crystal & symmetry & theory & result \\
\hline
Pb4MgS5 & I4 & LAK & computed energy band gap 1.86 eV \\
vacancy-ordered double perovskite Cs2HfBr6 & Fm-3m & DFT-PBEsol & static dielectric constant 7.2 \\
Sc2S2Te & Immm & DFT-PBEsol & atomic volume 24.2 Å^3/atom \\
Mg2 Pb1 Ti1 & P4/mmm, tetragonal & DFT-r2SCAN & atomic volume 20.5 Å^3/atom \\